With rev-vdW-DF2, we obtain for elemental chlorine [Cmce] an energy relative to the I-43m structure of -138.3 meV/atom.